Simulation summary

acid dissociation [Ce(C2H6O7P2)(H2O)7]²⁺ ⇌ [Ce(C2H6O7P2)(OH)(H2O)5]⁺ + H2O + H⁺ in water, ligand, in any protonation state: 1-hydroxyethane-1,1-diphosphonate by LC-ωPBE-D3(BJ)/SMD//B3LYP-D4 with no outer waters and a literature proton hydration energy (remark: the same calculation in ωB97M-V/SMD missed its lab check; the method's mean absolute error on like measurements is 4.1 log units) → pK_a at 25 °C -4.0
the aqueous equilibrium [MoO2(C2HO4)2(H2O)] ⇌ [MoO2(C2H2O4)(C2O4)(OH)]⁻ + H⁺, ligand, in any protonation state: oxalate by PBE0-D3(BJ)/SMD//B3LYP-D4 with no outer waters and a literature proton hydration energy (remark: the same calculation in ωB97M-V/SMD missed its lab check; the method's mean absolute error on like measurements is 4.1 log units) → pK_a at 25 °C -6.1
the aqueous equilibrium [Sc(NH2OH)(H2O)6]³⁺ ⇌ [Sc(NH2O)(H2O)5]²⁺ + H2O + H⁺, ligand, in any protonation state: hydroxylamine by ωB97M-V/SMD//B3LYP-D4 with 12 explicit outer waters plus a DLPNO-CCSD(T) correction found without them (remark: the same calculation in ωB97M-V/SMD missed its lab check; the method's mean absolute error on like measurements is 1.9 log units; a structure keeps a stray imaginary mode) → pK_a at 25 °C 2.6
[Sb(H3SiO4)(OH)2](aq) + H2O ⇌ [Sb(H2SiO4)(OH)2(H2O)]⁻(aq) + H⁺(aq), ligand, in any protonation state: silicate by DLPNO-CCSD(T)/CBS//B3LYP-D4 plus ωB97M-V/SMD solvation with no outer waters and a literature proton hydration energy (remark: the same calculation in ωB97M-V/SMD missed its lab check; the method's mean absolute error on like measurements is 4.4 log units) → pK_a at 25 °C 15.7
the aqueous equilibrium [Fe(H3SiO4)(H2O)5]⁺ ⇌ [Fe(H3SiO4)(OH)(H2O)4] + H⁺, ligand, in any protonation state: silicate by LC-ωPBE-D3(BJ)/SMD//B3LYP-D4 with no outer waters and a literature proton hydration energy (remark: the same calculation in ωB97M-V/SMD missed its lab check; the method's mean absolute error on like measurements is 4.1 log units) → pK_a at 25 °C 13.0
acid dissociation [Ce(C4H4O6)(H2O)6]²⁺ ⇌ [Ce(C4H4O6)(OH)(H2O)4]⁺ + H2O + H⁺ in water, ligand, in any protonation state: L-tartrate by r2SCAN-D4/SMD//B3LYP-D4 with no outer waters and a literature proton hydration energy (remark: the same calculation in ωB97M-V/SMD missed its lab check; the method's mean absolute error on like measurements is 4.0 log units) → pK_a at 25 °C -1.1
the aqueous equilibrium [Ru(C3H4N2)2(H2O)4]³⁺ ⇌ [Ru(C3H4N2)2(OH)(H2O)3]²⁺ + H⁺, ligand, in any protonation state: imidazole by ωB97M-V/SMD//B3LYP-D4 with no outer waters and a literature proton hydration energy (remark: this method missed its lab check; the method's mean absolute error on like measurements is 4.1 log units) → pK_a at 25 °C -5.8, ΔrG° at 25 °C -33.2 kJ mol⁻¹
acid dissociation [Hg(C5H7O2)(H2O)3]⁺ ⇌ [Hg(C5H7O2)(OH)] + 2 H2O + H⁺ in water, ligand, in any protonation state: acetylacetonate by ωB97M-V/C-PCM//B3LYP-D4 with no outer waters and a literature proton hydration energy (remark: the same calculation in ωB97M-V/SMD missed its lab check) → pK_a at 25 °C -3.1